{"compound": "rhombohedral CdMg3S3Te", "space_group": "R3m, No. 160", "method": "HSE", "computed min. direct gap [eV]": 2.577}
{"compound": "Ni2AgS4", "space_group": "P2/m", "system": "-2.4% biaxial strain in the (001) plane, other dimensions held", "method": "r²SCAN", "electronic density of states near the Fermi level (within about 0.4 eV) [states/eV per atom]": 0.341, "direction-averaged in-plane stress σip (positive for tension) [GPa]": -5.290}